SevenNet-0 (machine-learned potential) run on CrB-type NbB (space group Cmcm), +1.6% biaxial strain parallel to (001) finished: energy relative to the unstrained cell = 5.791 meV/atom, mean in-plane stress, positive in tension = 4.839 GPa
r2SCAN meta-GGA run on 2-MnP4 (space group P-1), +2% biaxial (010) strain at constant perpendicular cell length finished: energy relative to the unstrained cell = 13.88 meV/atom, mean in-plane stress, positive in tension = 7.268 GPa
SCAN run on NbAlO4 (space group I-4m2), +2% biaxial strain parallel to (001) finished: energy relative to the unstrained cell = 9.511 meV/atom, mean in-plane stress, positive in tension = 6.783 GPa
DFT-LDA run on Al5C3N (space group P6_3mc), +2% biaxial (0001) strain at constant perpendicular cell length finished: energy relative to the unstrained cell = 12.07 meV/atom, mean in-plane stress, positive in tension = 8.646 GPa
PET-MAD-S 1.6+D3(BJ) (machine-learned potential) run on β-HgS, +0.5% [001] uniaxial strain finished: energy relative to the unstrained cell = 0.018 meV/atom, uniaxial stress, positive in tension = 0.063 GPa
SevenNet-0 (machine-learned potential) run on Sr2Sc3InO8 (space group Cm), +2.25% biaxial strain in the (100) plane finished: energy relative to the unstrained cell = 9.012 meV/atom, mean in-plane stress, positive in tension = 4.780 GPa
PET-OMAD-S (machine-learned potential) run on CaF2-type CoSi2, +1% biaxial strain parallel to (001) finished: energy relative to the unstrained cell = 2.217 meV/atom, mean in-plane stress, positive in tension = 2.855 GPa
DFT (PBEsol) run on In2RuFeSc2 (space group Amm2), +2.4% [100] uniaxial strain finished: energy relative to the unstrained cell = 4.969 meV/atom, uniaxial stress, positive in tension = 3.816 GPa
DFT (PBEsol) run on GaNbO4 (space group F-43m), +1.5% uniaxial strain along [110], other dimensions held finished: energy relative to the unstrained cell = 2.067 meV/atom, uniaxial stress, positive in tension = 1.762 GPa
r2SCAN meta-GGA run on chalcopyrite GaAgTe2, +1.5% biaxial strain parallel to (110) finished: energy relative to the unstrained cell = 3.332 meV/atom, mean in-plane stress, positive in tension = 1.148 GPa
SevenNet-l3i5 (machine-learned potential) run on CrTi2 (space group Cmcm), -1.5% biaxial strain parallel to (001) finished: energy relative to the unstrained cell = 3.910 meV/atom, mean in-plane stress, positive in tension = -3.005 GPa
DFT-LDA run on Ga3InP3Sb (space group R3m), +1% biaxial strain parallel to (0001) finished: energy relative to the unstrained cell = 2.227 meV/atom, mean in-plane stress, positive in tension = 1.521 GPa
WC run on SnSrF6 (space group P312), sheared by +3.6% between the [11-20] and [1-100] axes finished: energy relative to the unstrained cell = 0.405 meV/atom, shear stress = 0.213 GPa
HISS+SOC run on In3BN2P2 (space group P-4m2), -0.75% biaxial strain parallel to (001) finished: energy relative to the unstrained cell = 1.084 meV/atom, mean in-plane stress, positive in tension = -1.425 GPa
r2SCAN meta-GGA run on PbAlO3 (space group P-31m), +1% strain along [11-20], no Poisson relaxation finished: energy relative to the unstrained cell = 0.950 meV/atom, uniaxial stress, positive in tension = 2.028 GPa
HSE06 hybrid DFT run on Cu3AsS4 (space group P-43m), +2% uniaxial strain along [110] finished: energy relative to the unstrained cell = 1.998 meV/atom, uniaxial stress, positive in tension = 1.750 GPa
r2SCAN meta-GGA run on Rb4HCl2Br (space group P2/m), +1% strain along [100], no Poisson relaxation finished: energy relative to the unstrained cell = 0.267 meV/atom, uniaxial stress, positive in tension = 0.232 GPa
PET-OMat-S (machine-learned potential) run on Fe2Pb2OS2F2 (space group I4/mmm), -3% biaxial strain parallel to (001) finished: energy relative to the unstrained cell = 17.61 meV/atom, mean in-plane stress, positive in tension = -5.573 GPa
r2SCAN meta-GGA run on high-pressure δ-V2O5, sheared by +1.5% between the [001] and [010] axes finished: energy relative to the unstrained cell = 0.286 meV/atom, shear stress = 0.614 GPa
CHGNet 0.3.0+D3(BJ) (machine-learned potential) run on SrV2O6 (space group C2/m), +2.4% biaxial strain in the (010) plane, other dimensions held finished: energy relative to the unstrained cell = 4.167 meV/atom, mean in-plane stress, positive in tension = 1.857 GPa
DFT (PBEsol) run on RbTlIn2Cl4 (space group P2/m), +2.4% biaxial strain in the (010) plane finished: energy relative to the unstrained cell = 3.134 meV/atom, mean in-plane stress, positive in tension = 0.635 GPa
MACE-MPA-0 (machine-learned potential) run on GaNb2C MAX phase, +1.5% biaxial (0001) strain at constant perpendicular cell length finished: energy relative to the unstrained cell = 7.809 meV/atom, mean in-plane stress, positive in tension = 5.460 GPa
DFT (PBEsol) run on tetragonal PbTiO3 (space group P4mm), +4.5% biaxial strain in the (110) plane finished: energy relative to the unstrained cell = 27.26 meV/atom, mean in-plane stress, positive in tension = 7.205 GPa
r²SCAN+D3(BJ) run on alpha-Bi2SeO5, -0.8% biaxial strain parallel to (100) finished: energy relative to the unstrained cell = 0.670 meV/atom, mean in-plane stress, positive in tension = -0.874 GPa